According to ωB97X-D3(BJ), the post-reaction complex of the ligand exchange InH(CH3)2 + AlH3 → InH2(CH3) + AlH2(CH3) in the gas phase (singlet) has a H-Al Mayer bond order (extra bond between the reactants) of 0.56 and a Hirshfeld partial charge summed over the first reactant's atoms of 0.05 e.